Computed values

- La2Ir2Ga in Cmce, (130) surface: r²SCAN work function 2.93 eV